crystal & symmetry & case & method & result \\
\hline
rhombohedral Ga$_4$BN$_2$As$_3$ & R3m, rhombohedral & constrained to the Ga$_4$BN$_2$P$_3$ lattice & r²SCAN & ⟨d$_{NN}$⟩ 2.046 Å; avg. 1NN shell distance (As site) 2.262 Å \\
RuAl2 & Fddd & +2% biaxial strain in the (001) plane, other dimensions held & r²SCAN & ⟨d$_{NN}$⟩ 2.581 Å; shortest Ru–neighbor distance in the first coordination shell 2.581 Å; longest Ru–neighbour distance in the first coordination sphere 2.780 Å \\
hexagonal AgNiS$_2$ & P6$_3$/mmc, hexagonal & (0001) biaxial strain, ε$_∥$ = +2.25%, ε$_⊥$ = 0 & r²SCAN & ⟨d$_{NN}$⟩ 2.328 Å; shortest Ag–neighbor distance in the first coordination shell 2.390 Å; longest Ag–neighbour distance in the first coordination sphere 2.390 Å \\
PbZn5Se4Te2 & P3m1 & on the lattice of PbCd5Se4Te2 & r²SCAN & ⟨d$_{NN}$⟩ 2.667 Å; ⟨d⟩ from the Zn site to its 4 NNs 2.691 Å \\